| Crystal | Symmetry | Functional | Result |
|---|---|---|---|
| CdCs2O2 | C2/m, No. 12 | r2SCAN+rVV10 | occupation n_5p per Cs atom 5.9; centroid of the occupied Cs 5p PDOS (E_VBM = 0) -7.92 eV; occupation n_4d per Cd atom 9.9; centroid of the occupied Cd 4d PDOS (E_VBM = 0) -7.27 eV; occupation n_2p per O atom 5.3; centroid of the occupied O 2p PDOS (E_VBM = 0) -1.12 eV |
| Ga3PdMg4 | P4/mmm, No. 123 | r²SCAN | occupation n_4d per Pd atom 9.6; EF-referenced center of mass of the occupied Pd 4d partial DOS -3.23 eV; occupation n_4s per Ga atom 1.6; EF-referenced center of mass of the occupied Ga 4s partial DOS -6.13 eV; occupation n_4p per Ga atom 2.9; EF-referenced center of mass of the occupied Ga 4p partial DOS -3.00 eV |
| Hg3Na2S4 | Pbca, No. 61 | r²SCAN | occupation n_5d per Hg atom 9.9; centroid of the occupied Hg 5d PDOS (E_VBM = 0) -6.35 eV; occupation n_3p per S atom 5.1; centroid of the occupied S 3p PDOS (E_VBM = 0) -1.88 eV |
| La4Au | I4/mmm | r²SCAN | occupation n_5d per La atom 2.2; EF-referenced center of mass of the occupied La 5d partial DOS -1.05 eV; occupation n_4f per La atom 0.1; EF-referenced center of mass of the occupied La 4f partial DOS -0.88 eV; occupation n_5d per Au atom 9.5; EF-referenced center of mass of the occupied Au 5d partial DOS -4.81 eV |
| IrCo | P-6m2, No. 187 | r²SCAN | occupation n_3d per Co atom 7.6; EF-referenced center of mass of the occupied Co 3d partial DOS -2.74 eV; occupation n_5d per Ir atom 8.0; EF-referenced center of mass of the occupied Ir 5d partial DOS -3.61 eV |
| RbFeMo2O8 | P-3m1 | r2SCAN+U | occupation n_4p per Rb atom 6.0; centroid of the occupied Rb 4p PDOS (E_VBM = 0) -8.00 eV; occupation n_3d per Fe atom 5.5; centroid of the occupied Fe 3d PDOS (E_VBM = 0) -5.40 eV; occupation n_4d per Mo atom 3.4; centroid of the occupied Mo 4d PDOS (E_VBM = 0) -3.42 eV |
| FeCr2O10N | C2/m, No. 12 | r2SCAN+U+rVV10 | occupation n_2p per O atom 4.5; centroid of the occupied O 2p PDOS (E_VBM = 0) -2.88 eV |
| Pd3Pt4Cu | C2/m | r²SCAN | occupation n_4d per Pd atom 9.2; EF-referenced center of mass of the occupied Pd 4d partial DOS -2.86 eV; occupation n_5d per Pt atom 9.0; EF-referenced center of mass of the occupied Pt 5d partial DOS -3.16 eV; occupation n_3d per Cu atom 9.7; EF-referenced center of mass of the occupied Cu 3d partial DOS -2.18 eV |
| C9H7BrN2O | P2_1/c, No. 14 | r2SCAN+rVV10 | occupation n_2p per N atom 3.3; centroid of the occupied N 2p PDOS (E_VBM = 0) -4.14 eV; occupation n_4p per Br atom 5.0; centroid of the occupied Br 4p PDOS (E_VBM = 0) -2.00 eV |
| ordered Ba0.05Sr0.2Ca0.75 | P4/mmm, No. 123 | r²SCAN | occupation n_5p per Ba atom 6.0; EF-referenced center of mass of the occupied Ba 5p partial DOS -14.32 eV |
| Ir2InGa2 | I4/mmm | r²SCAN | occupation n_5d per Ir atom 8.1; EF-referenced center of mass of the occupied Ir 5d partial DOS -2.51 eV; occupation n_5s per In atom 1.2; EF-referenced center of mass of the occupied In 5s partial DOS -5.75 eV; occupation n_5p per In atom 1.9; EF-referenced center of mass of the occupied In 5p partial DOS -3.66 eV |
| Ba6Te4O12Cl4 | C2/m, No. 12 | r²SCAN | occupation n_3p per Cl atom 5.8; centroid of the occupied Cl 3p PDOS (E_VBM = 0) -1.75 eV; occupation n_2p per O atom 5.1; centroid of the occupied O 2p PDOS (E_VBM = 0) -2.07 eV |
| Tl2InCl5 | C2/c | r2SCAN+rVV10 | occupation n_6s per Tl atom 1.9; centroid of the occupied Tl 6s PDOS (E_VBM = 0) -2.72 eV; occupation n_6p per Tl atom 0.7; occupation n_5s per In atom 0.8; centroid of the occupied In 5s PDOS (E_VBM = 0) -6.38 eV; occupation n_5p per In atom 1.4 |
| η-Al2NiTi3O | - | r²SCAN | occupation n_3d per Ti atom 2.9; EF-referenced center of mass of the occupied Ti 3d partial DOS -1.83 eV; occupation n_3d per Ni atom 8.9; EF-referenced center of mass of the occupied Ni 3d partial DOS -2.39 eV; occupation n_3p per Al atom 2.6; EF-referenced center of mass of the occupied Al 3p partial DOS -3.18 eV |
| SnInSr2O6 | P2_1/c, No. 14 | r²SCAN | occupation n_5p per Sn atom 0.9; EF-referenced center of mass of the occupied Sn 5p partial DOS -3.23 eV; occupation n_2p per O atom 5.1; EF-referenced center of mass of the occupied O 2p partial DOS -1.43 eV |
| RbZnH2Se2O6Cl | P2/c, No. 13 | r²SCAN | occupation n_4p per Se atom 2.1; centroid of the occupied Se 4p PDOS (E_VBM = 0) -4.61 eV; occupation n_3p per Cl atom 5.7; centroid of the occupied Cl 3p PDOS (E_VBM = 0) -0.97 eV; occupation n_2p per O atom 4.9; centroid of the occupied O 2p PDOS (E_VBM = 0) -2.80 eV |
| IrSrSiO6 | P312, No. 149 | r²SCAN | occupation n_5d per Ir atom 6.1; centroid of the occupied Ir 5d PDOS (E_VBM = 0) -4.75 eV; occupation n_3p per Si atom 0.8; centroid of the occupied Si 3p PDOS (E_VBM = 0) -5.37 eV; occupation n_2p per O atom 4.9; centroid of the occupied O 2p PDOS (E_VBM = 0) -3.29 eV |
| Fe5Si | P-3m1, No. 164 | r²SCAN | occupation n_3d per Fe atom 6.8; EF-referenced center of mass of the occupied Fe 3d partial DOS -2.61 eV; occupation n_3p per Si atom 3.3; EF-referenced center of mass of the occupied Si 3p partial DOS -4.70 eV |
| Cu2BaSe2 | I4/mmm, No. 139 | r²SCAN | occupation n_5p per Ba atom 6.0; centroid of the occupied Ba 5p PDOS (E_VBM = 0) -13.86 eV; occupation n_3d per Cu atom 9.8; centroid of the occupied Cu 3d PDOS (E_VBM = 0) -2.05 eV; occupation n_4p per Se atom 5.2; centroid of the occupied Se 4p PDOS (E_VBM = 0) -3.61 eV |
| Sn2Au2PdMg5 | P4/mbm, No. 127 | r²SCAN | occupation n_4d per Pd atom 9.7; EF-referenced center of mass of the occupied Pd 4d partial DOS -3.29 eV; occupation n_5d per Au atom 9.8; EF-referenced center of mass of the occupied Au 5d partial DOS -5.23 eV; occupation n_5s per Sn atom 1.8; EF-referenced center of mass of the occupied Sn 5s partial DOS -7.12 eV |
| K4Mo5O15(SeO3)2·2H2O | C2, No. 5 | r²SCAN | occupation n_4p per Se atom 2.1; centroid of the occupied Se 4p PDOS (E_VBM = 0) -4.75 eV; occupation n_2p per O atom 4.8; centroid of the occupied O 2p PDOS (E_VBM = 0) -2.50 eV |
| CsKCd2BiSb | P3m1 | r2SCAN+rVV10 | occupation n_6s per Bi atom 1.9; EF-referenced center of mass of the occupied Bi 6s partial DOS -10.48 eV; occupation n_6p per Bi atom 4.5; EF-referenced center of mass of the occupied Bi 6p partial DOS -1.61 eV; occupation n_5s per Sb atom 1.8; EF-referenced center of mass of the occupied Sb 5s partial DOS -8.86 eV |
| NpU3Cs3S8 | R-3m, No. 166 | r2SCAN+rVV10 | occupation n_5p per Cs atom 6.0; EF-referenced center of mass of the occupied Cs 5p partial DOS -10.09 eV; occupation n_6d per U atom 2.1; occupation n_5f per U atom 3.0; EF-referenced center of mass of the occupied U 5f partial DOS -0.89 eV; occupation n_6d per Np atom 2.0 |
| SnCu3Cs2F12 | P2_1/c, No. 14 | r2SCAN+U | occupation n_5p per Sn atom 0.7; centroid of the occupied Sn 5p PDOS (E_VBM = 0) -4.40 eV; occupation n_2p per F atom 5.7; centroid of the occupied F 2p PDOS (E_VBM = 0) -2.80 eV |